* ScZnPO (R-3m, No. 166): SCAN+rVV10 hole effective mass (harmonic mean over directions) 0.331 m0
* Sn4CdSeTe4 (R3m, No. 160): HSE06 (remark: doubtful: the gap is so narrow that the bands may be inverted) hole effective mass (harmonic mean over directions) 0.395 m0
* Be2Cd3STe4 (R3m): PBEsol hole effective mass (harmonic mean over directions) 0.212 m0
* Li2AlInSeS3 (P1, No. 1): PBEsol (remark: doubtful) hole effective mass (harmonic mean over directions) 0.701 m0
* PtHgF6 (R-3): TASK (remark: doubtful) hole effective mass (harmonic mean over directions) 3.093 m0
* AgGeSeF (P4/nmm): r2SCAN hole effective mass (harmonic mean over directions) 0.424 m0
* NaICl2 (P63/mmc, No. 194): GAM hole effective mass (harmonic mean over directions) 1.361 m0, elastic constant C11 17.68 GPa, elastic constant C12 8.12 GPa, elastic constant C13 12.98 GPa, elastic constant C33 53.35 GPa
* ScTiNO2 (I212121): HLE17 hole effective mass (harmonic mean over directions) 0.974 m0
* Ag2TaPO6 (P-1, No. 2): PBEsol hole effective mass (harmonic mean over directions) 2.745 m0, isotropic shear modulus μ (Hill approximation) 25.69 GPa, isotropic Young's modulus in the Voigt–Reuss–Hill (VRH) scheme 68.73 GPa, maximum zone-centre vibrational frequency of the computational cell 1060 cm-1, VRH Poisson's ratio 0.338, polycrystalline longitudinal elastic wave velocity vl 4.044 km s⁻¹
* ordered Sn0.1Ge0.1Si0.8 (Cm, No. 8): LDA hole effective mass (harmonic mean over directions) 0.205 m0, maximum zone-centre vibrational frequency of the computational cell 502.8 cm-1, ΔE_mix vs. C2/m GeSi4 and C2/m SnSi4 4.531 meV per atom
* Cd2ZrO4 (Pbam, No. 55): r2SCAN+D3(BJ)-ATM (remark: doubtful) hole effective mass (harmonic mean over directions) 1.179 m0
* Na2AgCuTe2 (P-6m2): mBEEF hole effective mass (harmonic mean over directions) 0.140 m0
* SrAg2GeS3Se (P1, No. 1): PBEsol (remark: doubtful: the gap is so narrow that the bands may be inverted) hole effective mass (harmonic mean over directions) 0.366 m0
* MgTiRhIn (F-43m, No. 216): TM hole effective mass (harmonic mean over directions) 0.941 m0
* BaMoPO6 (P312): r2SCAN (remark: not the ground state; doubtful) hole effective mass (harmonic mean over directions) 2.648 m0
* Sr2SbI (R-3m, No. 166): revTPSS hole effective mass (harmonic mean over directions) 0.516 m0
* BTeF (P3m1, No. 156): rev-vdW-DF2 hole effective mass (harmonic mean over directions) 0.268 m0, isotropic shear modulus μ (Hill approximation) 21.72 GPa, isotropic Young's modulus in the Voigt–Reuss–Hill (VRH) scheme 52.00 GPa, elastic constant C11 118.7 GPa, elastic constant C12 17.94 GPa
* BaPtWO6 (P312, No. 149): mBJ hole effective mass (harmonic mean over directions) 1.825 m0
* CaCdSn2P4 (I-4, No. 82): MN15-L hole effective mass (harmonic mean over directions) 0.373 m0
* Al3SbAs2 (I-4m2, No. 119): PBEsol hole effective mass (harmonic mean over directions) 0.208 m0, isotropic shear modulus μ (Hill approximation) 35.27 GPa, isotropic Young's modulus in the Voigt–Reuss–Hill (VRH) scheme 89.53 GPa, elastic constant C11 119.1 GPa, elastic constant C12 27.17 GPa
* CaPb4S5 (I4/m, No. 87): PBEsol hole effective mass (harmonic mean over directions) 0.338 m0, isotropic shear modulus μ (Hill approximation) 32.53 GPa, isotropic Young's modulus in the Voigt–Reuss–Hill (VRH) scheme 82.65 GPa, elastic constant C11 128.3 GPa, elastic constant C12 32.59 GPa, elastic constant C13 17.73 GPa
* Hf2TiS4Se2 (Cm, No. 8): r2SCAN+rVV10 hole effective mass (harmonic mean over directions) 0.302 m0
* Bi4Se4IBr2Cl (Cm, No. 8): rVV10 hole effective mass (harmonic mean over directions) 1.411 m0, isotropic shear modulus μ (Hill approximation) 10.67 GPa, isotropic Young's modulus in the Voigt–Reuss–Hill (VRH) scheme 27.63 GPa, maximum zone-centre vibrational frequency of the computational cell 169.9 cm-1, ΔE_mix vs. Pm Bi2Se2IBr and Pm Bi2Se2BrCl 4.231 meV per atom, VRH Poisson's ratio 0.294
* Pb4HgZnTe6 (P3m1): PBEsol hole effective mass (harmonic mean over directions) 0.430 m0